First-principles data

Within r2SCAN, MgGeN2 (space group P41212) is found to have a net moment of 0.00 μB/atom.